First-principles data

EAM (force field) predicts that W5Mo2 in C2/m has a bulk modulus of 293 GPa.
DFT-PBEsol gives a freestanding sheet of α-O2Pt in #186 (1 layer) an ionization potential of 7.0 eV.
DFT-PBEsol predicts that orthorhombic B2ScTa in #31 has a formation energy of -0.7 eV per atom.
DFT (r2SCAN) gives the Cl_Se defect in hexagonal InMo3Se3 in #176 (16.7% Cl) a computed gap between filled and empty levels of 0.000 eV.
HSE06@PBE gives a (11-20) slab of trigonal Al3AsSb2 in #156 (4.3 Å film) a computed band gap of 2.2 eV.
DFT (LDA) predicts that the I_Te defect in rhombohedral CdPbTe2 in #166 (1 in 14) (remark: doubtful: it includes the strain energy of another functional's geometry) has a substitution energy of -0.6 eV.
r2SCAN+D3(BJ) gives the (100) surface of In2GaP3 in I-4m2 (4.0 Å film) a computed band gap of 1.8 eV.
rev-vdW-DF2 predicts that the Fe_Ta defect in hexagonal TaTe4W in #187 (1 in 4) (remark: doubtful) has a lattice constant a of 3.576 Å, a lattice constant c of 13.98 Å, a mean distance from the doped site to its 6 nearest neighbours of 2.658 Å and a change in volume per atom of -1.535 %.
PBE+D3 gives a (110) slab of tetragonal Ag3Br2I in #139 (8.7 Å film) (remark: doubtful: it includes the strain energy of another functional's geometry) a surface energy of 0.3 J/m².
PET-OMat-S (machine-learned potential) gives a sheet of BiInSb2Te6 in Cm (1 layer) (remark: doubtful: it includes the strain energy of another functional's geometry) a formation energy of -0.2 eV per atom.
DFT (LDA) predicts that the O_i[0] defect in tetragonal O8SiSnZn4 in #82 (28-atom cell, from the pure elements) (remark: doubtful: it includes the strain energy of another functional's geometry) has a formation energy of 1.2 eV.
Experimentally, MgO (Fm-3m) has an ionisation energy of 9.1 eV (UPS). r2SCAN+D4 gives a (110) slab of cubic MgO in #225 (9.0 Å film) an ionization potential of 4.8 eV.
DFT-PBE predicts that a neutral Zr vacancy (site 2 of 2) in Zr4GaAlC2 in P-6m2 (32-atom cell) has a density of states within about 0.4 eV of the Fermi level of 0.515 states/eV per atom.
MACE-MPA-0 (machine-learned potential) gives a neutral Mg-on-Au antisite in B2 AuMg in Pm-3m (32-atom cell, Au-rich) a formation energy of 2.1 eV.
PW91 predicts that a (010) slab of orthorhombic Al3As2P in #44 (12.0 Å film) (remark: doubtful: it includes the strain energy of another functional's geometry) has a surface energy of 0.7 J/m².
DFT-PBEsol gives the (110) surface of NbAs in I41md (7.3 Å film) a surface energy of 2.2 J/m².
DFT-PBE gives a (101) slab of khatyrkite (Al2Cu) (7.5 Å film) (remark: doubtful: it includes the strain energy of another functional's geometry) a surface energy of 1.1 J/m².
PBE+D3(BJ) predicts that the (11-20) surface of CdBeSeTe in P3m1 (6.2 Å film) has a computed smallest direct gap of 2.147 eV.
GFN1-xTB (tight binding) gives the V_Se[0] defect in trigonal NbS3SeW in #156 (24-atom cell) a density of states within about 0.4 eV of the Fermi level of 0.479 states/eV per atom.
DFT-PBE gives a (11-20) slab of rhombohedral AgCo in #166 (5.3 Å film) a density of states within about 0.2 eV of the Fermi level of 1.141 states/eV per atom, a spin polarisation near the Fermi level of -70.44 % and a largest spin moment on one atom of 1.933 μB.
DFT-PBE predicts that a (010) slab of monoclinic NaS4ScY2 in #12 (3.9 Å film) has a mean distance to the nearest neighbour of 2.593 Å, a distance between the film's outermost nuclei of 3.397 Å and a shortest distance between two atoms of 2.503 Å.
hybrid DFT (HSE06) gives Nb substituting for Ti in a sheet of CdTiCl6 (1 in 4) a computed widest gap near the Fermi level of 2.311 eV, a computed gap between filled and empty levels of 0.992 eV, a net spin moment of the cell of 1 μB and a largest spin moment on one atom of 0.743 μB.
DFT (r2SCAN) gives a neutral P-on-S antisite in Li3PS4 in I-42m (32-atom cell, from the pure elements) a formation energy of 2.7 eV.
DFT-PBEsol predicts that tetragonal In6LaLi in #123 has a density of states within about 0.4 eV of the Fermi level of 0.483 states/eV per atom.
DFT-PBEsol predicts that tetragonal ordered Hf0.5Zr0.5N in #123 has a volume of 12 Å³ per atom.
LAK gives a sheet of Sb2SSeTe in R3m (3 layers) (remark: doubtful) an ionization potential of 4.7 eV.
rev-vdW-DF2 predicts that the (010) surface of In3GaAlP5 in Imm2 (4.0 Å film) has an electron affinity of 4.0 eV.
DFT-PBEsol predicts that orthorhombic As2In3P in #25 has a volume of 27 Å³ per atom.
PBE+D3(BJ) predicts that a (100) slab of orthorhombic ordered AlP0.8As0.2 in #44 (5.8 Å film) has an electron affinity of 5.1 eV.
DFT-PBE predicts that the V_Al[0] defect (site 2 of 2) in trigonal AlGaInN3 in #156 (36-atom cell) has a mean outward shift of the defect site's first shell of neighbours of 0.423 Å and a largest shift of a host atom of 0.478 Å.
DFT (LDA) predicts that a freestanding sheet of monoclinic BiSbSeTe2 in #12 (1 layer) has an electron affinity of 4.7 eV.
DFT-PBE gives Bi substituting for Sn (site 2 of 2) in Si2GeSn in P3m1 (1 in 8) a substitution energy of 0.9 eV.